At the HSE12s+SOC level, Hf$_{5}$Hg$_{4}$Al (P4/mmm) (in the Hf$_{5}$Zn$_{4}$Al lattice) shows a density of states within about 0.2 eV of the Fermi energy of 0.378 states/eV per atom.